PBEsol run on aluminum- and scandium-doped Pca2_1 Hf₀.₅Zr₀.₅O₂ with the two dopants on 3.12% and 3.12% of the cation sites respectively and 1.56% of the O sites vacant for charge compensation, fully relaxed, one Hf₁₅Zr₁₅AlScO₆₃ special quasirandom structure (SQS), single-domain, x_1 along the long axis and x_3 along P, with P referenced to fluorite (remark: not checked against measurements) finished: C44 = 78 GPa, C55 = 74 GPa, C66 = 111 GPa
ωB97M-V with measured sublimation enthalpies run on the reaction NiCp(NO)(g) + 3 H2(g) → Ni(s) + CpH(g) + NH3(g) + H2O(g) (remark: this method missed its lab check) finished: 298 K reaction enthalpy = -4.60 eV
HSE06 at r2SCAN's lattice run on bixbyite In2O3 (Ia-3), Al on In's site next to C on O's site, charge +2, C1 symmetry, local vibrational mode: the highest of 7 (remark: its lab check passed, but had no case like this; the structure may be metastable in r2SCAN) finished: harmonic frequency = 1442 cm^-1
r2SCAN run on amorphous 2:1:2 indium-gallium-zinc oxide, O atom (neighbours Ga at 1.96 Å (which has 5 O), Zn at 2.10 Å (5 O), In at 2.13 Å (5 O), Ga at 2.20 Å (4 O); 1.94 Å from the defect) at an O vacancy (charge +1; the missing O was bonded to 1 In and 2 Ga; nearest metals Ga at 1.7 Å, Ga at 1.9 Å, In at 2.6 Å, Ga at 3.1 Å and Zn at 3.4 Å) (remark: not checked against measurements; a learned potential made the glass; this form is never the stable one in HSE06) finished: ¹⁷O Fermi contact term = -38.6 MHz, principal ¹⁷O hyperfine coupling constant of smallest magnitude = -28.6 MHz, principal value of A(¹⁷O) with the second-largest magnitude = -28.7 MHz, principal ¹⁷O hyperfine coupling constant of largest magnitude = -58.4 MHz
r2SCAN run on low-density amorphous InGaZnO₄ (5.53 g/cm³), O atom (bonded to 1 In and 2 Ga; 3.80 Å from the defect) at an O vacancy holding one H (charge -1; as H on metal; the missing O was bonded to 3 In and 1 Zn; nearest metals In at 1.7 Å, Zn at 2.0 Å, In at 2.5 Å, In at 2.7 Å and In at 2.8 Å) (remark: such values missed their lab check; a learned potential made the glass; it may ionize in a larger cell; metals trap two of the electrons, and in HSE06 such forms are almost never as stable as charge +1) finished: C_Q (e²qQ/h) of ¹⁷O = 5.91 MHz, asymmetry parameter η of the electric field gradient tensor = 0.31
transition-state theory on r2SCAN+rVV10 run on amorphous SiO₂ surface bearing 4.1 OH groups per nm², reaction O-[C8H11O2Si]* + HfCp(NMe2)3 → O-Hf(C5H5)(NMe2)2* + [C8H11O2Si]NMe2 (HfCp(NMe2)3 = (cyclopentadienyl)tris(dimethylamido)hafnium) at a full inhibitor layer of trimethoxy(phenyl)silane (bound by SiPh(OMe)3 + H* → SiC8H11O2* + CH4O; 2.1 per nm²), 1.45 nm² supercell, gas pressure 10 Pa (remark: not checked against measurements; one patch of a glass that a learned potential made; the slab has a lower form; with estimated vibrations) finished: log10 of the site-normalised net rate (s⁻¹) at 150 °C, parallel reactions not considered = -28.2, log10 of the site-normalised net rate (s⁻¹) at 250 °C, parallel reactions not considered = -24.1, log10 of the site-normalised net rate (s⁻¹) at 350 °C, parallel reactions not considered = -21.2
HSE06-D3(BJ)//r2SCAN+rVV10 run on monoclinic ZrO₂(1̄11), hydroxylated (4.5 bridging OH per nm²), MoCl5 adsorbed on a full inhibitor layer of trimethoxy(propyl)silane (bound by Si(nPr)(OMe)3 + H* → SiC5H13O2* + CH4O; 2.3 per nm²), 1.33 nm² supercell (remark: not checked against measurements; includes a rearrangement of the surface) finished: molecular E_ads, negative for exothermic adsorption = -0.66 eV
rev-vdW-DF2 run on elementary step CH₃CH₂OH* → CH₃CHOH* + H* on EtCp-covered Ru(0001) (1.9 EtCp nm⁻²), surface cell area 1.59 nm² (remark: this method missed its lab check on clean surfaces' barriers) finished: activation energy from the adsorbed reactant = 0.99 eV, activation energy of the reverse reaction from the separately adsorbed products = 1.20 eV, saddle-point energy with respect to the gaseous reactant = 0.33 eV